Computed values

monoclinic Ba2Sr6Ti5Re3O24 (C2/m, monoclinic) | r2SCAN+U | gain of the lowest order found, collinear or not, over the try's own: 18.3 meV per magnetic atom | gain of a non-collinear order with the crystal held: 17.6 meV per magnetic atom | gain of a non-collinear order over the lowest collinear one: 18.3 meV per magnetic atom | lead of the lowest order, collinear or not, over parallel spins: 167 meV per magnetic atom
orthorhombic VNi5Si3 (Pnma, orthorhombic) | r²SCAN | largest atomic moment: 1.58 μB | magnetisation: 0.00 T | size of the spin polarisation at Fermi level: 0.00 % | lead of parallel spins over the best other order: -12 meV per magnetic atom
trigonal Pt2In2Te5 (P-3, trigonal) | r2SCAN+rVV10 | density: 7.67 g/cm³ | energy above competing phases: 36 meV/atom | cohesive energy: 3.76 eV/atom | states at Fermi level: 0.17 per eV per atom
Sr2MnN3 (Cmcm) | r²SCAN | shear modulus: 46 GPa | Young's modulus: 119 GPa